Sn2IrLa6 (P-62m) / vdW-DF-cx / density of states within about 0.2 eV of the Fermi level 1.378 states/eV per atom
Ga3VNb4 (I4/mcm), (101) slab, 11.1 Å film / HSE06 hybrid DFT / density of states within about 0.2 eV of the Fermi level 0.619 states/eV per atom
MoRuGe4 (P21/m), (100) surface, 18.9 Å film / OFR2 / density of states within about 0.2 eV of the Fermi level 0.392 states/eV per atom
AlIn4Mg5 (P4/mmm), (101) slab, 9.4 Å film / GGA-PBEsol (remark: doubtful) / density of states within about 0.2 eV of the Fermi level 0.485 states/eV per atom
Nb2Zr3N5 (C2/m), (100) slab, 18.4 Å film / r2SCAN meta-GGA / density of states within about 0.2 eV of the Fermi level 0.304 states/eV per atom
CrP2 (C2/m), (100) surface, 17.6 Å film / r2SCAN meta-GGA / density of states within about 0.2 eV of the Fermi level 0.322 states/eV per atom
Pd3Rh2 (R-3m) / GGA-PBEsol / density of states within about 0.2 eV of the Fermi level 1.713 states/eV per atom / shear modulus (Hill average) 89.48 GPa / Young's modulus (Hill average) 238.3 GPa / elastic constant C11 379.8 GPa / elastic constant C12 179.6 GPa / elastic constant C13 153.2 GPa
Pt3Co8 (C2/m), (100) slab, 3.9 Å film / GGA-PBEsol / density of states within about 0.2 eV of the Fermi level 1.385 states/eV per atom / spin polarisation near the Fermi level -75.80 % / largest spin moment on one atom 2.018 μB
BaMg2Ag2Ga2 (R-3m), (10-11) surface, 7.8 Å film / HSE06 hybrid DFT / density of states within about 0.2 eV of the Fermi level 0.460 states/eV per atom
Y3PSb2 (I4/mmm), (100) slab, 6.3 Å film / DFT-LDA / density of states within about 0.2 eV of the Fermi level 0.534 states/eV per atom
Bi2RhY (P4/nmm), (100) slab, 9.0 Å film / DFT-LDA / density of states within about 0.2 eV of the Fermi level 0.488 states/eV per atom
Pt2La2Ca (P4/mbm), (100) slab, 11.9 Å film / r²SCAN+SOC / density of states within about 0.2 eV of the Fermi level 0.847 states/eV per atom